DFT results

[HISS] (010) Co5NiGa6 surface [Cmmm, orthorhombic], 18.1 Å film: theoretical band gap = 0.00 eV
[HSE06 hybrid DFT] PdPt3Ge2 [Pmc21, orthorhombic]: theoretical band gap = 0.00 eV
[vdW-DF-C09] Sc3RuPt2, (10-10) thin film, about 12 Å thick ({211} on the underlying cubic axes): theoretical band gap = 0.00 eV
[HISS] Ti5NiGa4 [P4/mmm], (110) surface, 7.8 Å film: theoretical band gap = 0.00 eV
[HSE06 hybrid DFT] BaPt2Al2 [I4/mmm, tetragonal]: theoretical band gap = 0.00 eV
[r2SCAN meta-GGA] (100) NpRu2Si2 surface [I4/mmm, tetragonal], 6.2 Å film: theoretical band gap = 0.00 eV
[HSE06 hybrid DFT] (100) LaRuIrB2 surface [I-4m2, tetragonal], 5.9 Å film: theoretical band gap = 0.00 eV
[HSE06 hybrid DFT] CaAl4 [I4/mmm], (100) surface, 8.6 Å film: theoretical band gap = 0.00 eV